Calculated properties

- SnSSe in I2_12_12_1: rSCAN formation energy per atom -0.41 eV atom⁻¹
- YAu2Si2 in I4/mmm: r²SCAN+SOC formation energy per atom -0.63 eV atom⁻¹
- orthorhombic OsB2 in Pmmn, at 1.5 GPa: DFT-LDA N(E) within ~0.2 eV of E_F 0.206 states/eV per atom
- Al3RhGa2 in Immm: GGA-PBEsol θ_D^el 361.9 K
- Sr2Al3Ge in R-3m: rSCAN (remark: doubtful: it includes the strain energy of another functional's geometry) formation energy per atom -0.36 eV atom⁻¹
- WHf3Te8 in P-6m2: rVV10 (remark: without LO-TO splitting) ω_max(Γ) 194 cm-1
- WAs2 in C2/m, -1% biaxial strain in the (001) plane: GGA-PBEsol (remark: without LO-TO splitting) ω_max(Γ) 309 cm-1
- MgScCuAg3 in R3m: PET-OMat-S (machine-learned potential) formation energy per atom -0.13 eV atom⁻¹
- PtZn2Cu in Cmmm: PET-OMat-S (machine-learned potential) modulus of rigidity (Hill average) 45.71 GPa, Young's modulus (Voigt–Reuss–Hill average) 123.9 GPa, Voigt-Reuss-Hill Poisson ratio ν_VRH 0.355, v_L (polycrystal) 4.188 km/s, aggregate shear-wave velocity V_S 1.987 km/s, θ_D^el 276.4 K
- HfZrPd2Cu2Al2 in P-4m2: GGA-PBEsol ρ(300 K) 40.4 micro-ohm cm
- Zr2Sn in I4/mcm: AM05 volume per atom 22.3 Å³/atom
- CdIn4P4Se in R3m: r²SCAN (remark: doubtful) average high-frequency dielectric constant 9.213, static refractive index n(0) averaged over directions 3.035
- ZrW2Si2 in P4/mbm: r²SCAN N(E) within ~0.2 eV of E_F 0.606 states/eV per atom
- SrNiLiGa in R3m: HSE volume per atom 21.0 Å³/atom
- ordered BaSe0.25Te0.75 in Pmmm, -2.4% biaxial strain in the (001) plane: r²SCAN+D4 ε_s 11.8
- ScCdAu4 in F-43m: MACE-MPA-0 (machine-learned potential) formation energy per atom -0.29 eV atom⁻¹